Computed values

| Crystal | Space group | Case | Theory | Remark | Result |
|---|---|---|---|---|---|
| GaPSiSr₂ | P2₁/m | Sr vacancy, site 2e at 0.18 0.25 0.4 | r2SCAN+rVV10 with HSE06 band edges | further charges may be stable | transition level above valence band (0/-2) 0.34 eV; transition level below conduction band (0/-2) 0.10 eV |
| sphalerite SeZn | - | Zn vacancy | hybrid DFT (HSE06) | the host may rearrange around v_Zn(+1) | transition level above valence band (+1/0) 0.05 eV; transition level below conduction band (+1/0) 2.36 eV |
| Ca5MgTe6 | C2/m | interstitial H | hybrid DFT (HSE06) | - | transition level above valence band (+1/-1) 1.11 eV; transition level below conduction band (+1/-1) 1.26 eV |
| MgS2O7 | P-1 | interstitial O | DD-RSH-CAM | - | transition level above valence band (-1/-2) 5.43 eV; transition level below conduction band (-1/-2) 6.01 eV |
| Li₈N₂Se | I4₁md | Se vacancy | r2SCAN with HSE06 band edges | further charges may be stable | transition level above valence band (+2/+1) 0.98 eV; transition level below conduction band (+2/+1) 2.02 eV; transition level above valence band (+1/0) 1.63 eV; transition level below conduction band (+1/0) 1.37 eV |
| ZrS3 | Cmcm | F on S's site, site 4c at 0 0.72 0.25 | r2SCAN+rVV10 with HSE06 band edges | - | transition level above valence band (+1/-1) 1.47 eV; transition level below conduction band (+1/-1) 0.35 eV |
| β-N₄Si₃ | - | substitutional Hf on the Si site adjacent to a Si-on-N antisite | PBE0 | Hf_Si–Si_N(+4) may not be converged; Hf_Si–Si_N(+3) may not be converged | transition level above valence band (+4/+3) 0.86 eV |
| Ag₄Ge₂HgS₇ | Cc | substitutional Al on the Ge site, site 4a at 0.35 0.33 0.78 | r2SCAN with HSE06 band edges | - | transition level above valence band (+1/0) 0.01 eV; transition level below conduction band (+1/0) 1.61 eV; transition level above valence band (0/-1) 0.09 eV; transition level below conduction band (0/-1) 1.53 eV |
| O₄ScTa | Pnc2 | Sc-on-Ta antisite | r2SCAN with HSE06 band edges | - | transition level above valence band (+2/+1) 0.77 eV; transition level below conduction band (+2/+1) 4.47 eV; transition level above valence band (-1/-2) 1.36 eV; transition level below conduction band (-1/-2) 3.88 eV |
| ordered GeSe₀.₇₅S₀.₂₅ | P-1 | substitutional F on the Se site, site 2i at 0.3 0.81 0.85 | hybrid DFT (HSE06) | - | transition level above valence band (+1/-1) 1.12 eV; transition level below conduction band (+1/-1) 0.34 eV |
| FSbSe | P3m1 | F vacancy | r2SCAN+rVV10 with HSE06 band edges | The perfect crystal gains by a distortion that a defect or a carrier set off in another calculation, so it is probably unstable at 0 K, and these numbers are for the undistorted form | transition level above valence band (+1/0) 1.21 eV; transition level below conduction band (+1/0) 0.00 eV |
| Ca₄GeN₄ | P2₁/c | Ca vacancy, site 4e at 0.35 0.66 0.23 | hybrid DFT (HSE06) | - | transition level above valence band (+2/+1) 0.89 eV; transition level below conduction band (+2/+1) 1.57 eV; transition level above valence band (-1/-2) 1.09 eV; transition level below conduction band (-1/-2) 1.37 eV |